DFT results

compound; functional; remark; result
vertical HfSe3/WTeSe heterostructure of monolayers; HSE06 with r²SCAN's spin-orbit shift; -; "calculated E_g(WTeSe) 1.493 eV; calculated E_g(HfSe3) 1.053 eV"
vertical PtSTe/HfSSe heterostructure of monolayers; HSE06 with r²SCAN's spin-orbit shift; -; "calculated E_g(HfSSe) 1.411 eV; calculated E_g(PtSTe) 1.230 eV"
vertical ZrSSe/MoTe2 heterostructure of monolayers; HSE06 with r²SCAN's spin-orbit shift; unreliable, as it has next to no gap; "calculated E_g(MoTe2) 1.367 eV; calculated E_g(ZrSSe) 1.376 eV"
vertical HfSSe/PdSe2 heterostructure of monolayers; HSE06 with r²SCAN's spin-orbit shift; -; "calculated E_g(PdSe2) 2.252 eV; calculated E_g(HfSSe) 1.411 eV"
vertical WSeTe/CdPSe3 heterostructure of monolayers; HSE06 with r²SCAN's spin-orbit shift; -; "calculated E_g(CdPSe3) 2.368 eV; calculated E_g(WSeTe) 1.493 eV"
vertical antimonene/TeO2 heterostructure of monolayers; HSE06 with r²SCAN's spin-orbit shift; -; "calculated E_g(TeO2) 3.665 eV; calculated E_g(antimonene) 1.466 eV"
vertical WSi2N4/MoTeS heterostructure of monolayers; HSE06 with r²SCAN's spin-orbit shift; -; "calculated E_g(MoTeS) 1.490 eV; calculated E_g(WSi2N4) 2.730 eV"
vertical MoTe2/ZrSe3 heterostructure of monolayers; HSE06 with r²SCAN's spin-orbit shift; -; "calculated E_g(ZrSe3) 1.222 eV; calculated E_g(MoTe2) 1.367 eV"
HfSSe on PtTeSe; HSE06 with r²SCAN's spin-orbit shift; -; "calculated E_g(PtTeSe) 1.131 eV; calculated E_g(HfSSe) 1.411 eV"
vertical In2Se3-oct/SiH heterostructure of monolayers; HSE06 with r²SCAN's spin-orbit shift; unreliable, as it has next to no gap; "calculated E_g(SiH) 2.907 eV; calculated E_g(In2Se3-oct) 1.504 eV"
vertical In2Se3-tet/MoSe2 heterostructure of monolayers; HSE06 with r²SCAN's spin-orbit shift; -; "calculated E_g(MoSe2) 1.795 eV; calculated E_g(In2Se3-tet) 1.504 eV"
vertical MoSSe/GaGeTe heterostructure of monolayers; HSE06 with r²SCAN's spin-orbit shift; -; "calculated E_g(GaGeTe) 1.585 eV; calculated E_g(MoSSe) 1.938 eV"